{"formula": "WPd3S3Se2", "sg": "Cm, monoclinic", "xc": "r2SCAN+D3(BJ)+SOC", "energy of formation [eV per atom]": -0.1}
{"formula": "Cs2CoF6", "sg": "Fm-3m", "xc": "r2SCAN meta-GGA", "remark": "doubtful: the run may have ended in a false, metastable or unconverged electronic or spin state", "energy of formation [eV per atom]": -2.5}
{"formula": "LiTaF6 (lithium hexafluorotantalate)", "sg": "C2/m, monoclinic", "xc": "r2SCAN meta-GGA", "energy of formation [eV per atom]": -3.5}
{"formula": "GaCuW4", "sg": "I422, tetragonal", "xc": "DFT (PBEsol)", "energy of formation [eV per atom]": 0.3}